{"formula": "AlN(10-10), with one OH on each top Al and one H on each top N", "case": "surface Al atom (bonded to 3 N and O, and to F of the adsorbate; 1.6 Å below the adsorbate-free surface's top heavy atom) beside intact adsorbed WF6, coverage 1.08 per nm²", "xc": "PBEsol ΔSCF on r2SCAN+rVV10 geometries", "remark": "its lab check passed, but had no case like this; the surface is metastable, as it has a lower form; partly dissociated, with a bond stretched by over 18%; its calibration, in a metal, may not carry over; at best metastable, as a reacted form is lower; a bond of the surface opens", "EB(Al 2p3/2) (adsorbate-free surface E_vac = 0, calibrated to one experimental line) [eV]": 78.96}
{"formula": "clean (1-102) face of Al2O3 in the alpha phase", "case": "surface Al atom (bonded to 5 O, and to S of the adsorbate; level with the adsorbate-free surface's top heavy atom) beside reacted EtSH (split into C2H5S (on Al) and H (on O)), surface coverage 0.82 nm⁻²", "xc": "r2SCAN ΔSCF on r2SCAN+rVV10 geometries", "remark": "its lab check passed, but had no case like this; its calibration, in a metal, may not carry over; other products may be lower", "EB(Al 2p3/2) (adsorbate-free surface E_vac = 0, calibrated to one experimental line) [eV]": 78.91}